Calculated properties

[r²SCAN] Br2Cl4Cs2Te [#139]: lattice parameter along the a axis = 7.660 Å, lattice parameter c = 10.59 Å, density = 3.714 g/cm3, average nearest-neighbour interatomic distance = 2.869 Å, average Br nearest-neighbor distance = 2.719 Å
[LDA] CoInPdSc [#216] (remark: doubtful): E_form = -0.55 eV atom⁻¹
[rVV10] Ir2SSe5Zr [#8], at 1.5 GPa (remark: without LO-TO splitting): highest optical phonon frequency at Γ = 314 cm⁻¹
[PET-OMAD-S (machine-learned potential)] Cu6TaVZn4 [#139], +3.6% shear strain between [110] and [001]: lowest Γ-point phonon frequency excluding acoustic modes (imaginary reported as negative) = 83.39 cm⁻¹